First-principles data

Formula  Space group  Case  Method  Remark  Result
monoclinic La3Au2Si4(0 1 0) slab  #12  slab thickness = 8.5 Å  BEEF-vdW  doubtful: it includes the strain energy of another functional's geometry  surface energy 1.14 J/m²
rhombohedral KScSe2(11-20) slab  #160  slab thickness = 5.9 Å  HSE06  -  calculated smallest direct gap 2.345 eV
rhombohedral WMoS2Te2  #160  Br substituting for S (Br_S) (next to 3 Mo), site fraction 1/8  r2SCAN+rVV10  -  lattice constant a 3.364 Å; lattice constant c 40.51 Å; mean distance from the doped site to its 3 nearest neighbours 2.628 Å; change in volume per atom 1.438 %
trigonal Ir2Co2PbGeO12  #157  -  r2SCAN  doubtful: the cells may be in different spin or electronic states, so their differences needn't come from the stated change  energy of mixing from IrCoPbO6 and IrCoGeO6 in the P-31m structure -8.527 meV/atom
L21 TiMn2Al  -  -  PBEsol  -  volume 12.7 Å³ per atom
tetragonal Sc2HfGe2(1 0 0) slab  #127  slab thickness = 14.2 Å  HSE06  -  density of states within about 0.2 eV of the Fermi level 0.765 states/eV per atom
CaYPt2  -  thin film exposing the (110) face, ca. 10 Å thick, in the ordered crystal's own setting, outermost Ca sites occupied by Ba  PBEsol  -  mean distance to the nearest neighbour 2.808 Å; height between the outermost atoms 9.826 Å; distance from a replaced site to the nearest atom of the rest of the film 3.030 Å
monoclinic Nb3Mn2Co7  #12  Pt substituting for Co (Pt_Co) (6-fold site), site fraction 1/21  optPBE-vdW  -  density of states within about 0.4 eV of the Fermi level 1.432 states/eV per atom; spin polarisation near the Fermi level -3.60 %; net spin moment of the cell 12.5 μB; largest spin moment on one atom 2.174 μB
triclinic Pd2Au8Al  #2  neutral Pd vacancy defect (Vac_Pd), 33-site supercell  PBEsol  -  density of states within about 0.4 eV of the Fermi level 0.364 states/eV per atom
rhombohedral BiInMn2O6  #146  -  r2SCAN+rVV10  -  largest spin moment on one atom 4.010 μB
MgSc5Se6  C2/m  -  PBEsol  without LO-TO splitting  highest zone-center phonon 255 cm⁻¹
tetragonal Sr2Ir3AgGa4  #115  neutral Ir vacancy defect (Vac_Ir) (4-fold site), pure-element reservoirs, 30-atom supercell  PBEsol  -  formation energy 1.06 eV
Cs2N3Br  P4/mbm  (100) surface, 6.3 Å film  HSE06  -  calculated band gap 4.80 eV
tetragonal SrAg4  #139  -  r2SCAN+SOC  -  density of states within about 0.2 eV of the Fermi level 0.346 states/eV per atom
tetragonal Rb2MnCl5Br  #107  neutral antisite Cl on the Br sublattice (Cl_Br), 36-site supercell  r2SCAN  -  net spin moment of the cell 12 μB; largest spin moment on one atom 3.107 μB
tetragonal ordered Ga0.25Al0.75As  #121  neutral antisite Ga on the Al sublattice (Ga_Al) (site 2 of 2), pure-element reservoirs, 32-atom supercell  HSE06  doubtful: it includes the strain energy of another functional's geometry  formation energy 0.34 eV